DFT results

ordered Hf0.5Zr0.5O2 (Pc), lanthanum-on-zirconium substitution, spin-polarized, total moment 1 μB at charge state 0 and 0 μB at charge state -1 by DD-r2SCAN (remark: the same atoms are lower as another defect; the host also self-traps holes; such values missed their lab check) -> vertical excitation energy from the VBM to the defect level, initial charge state 0 2.72 eV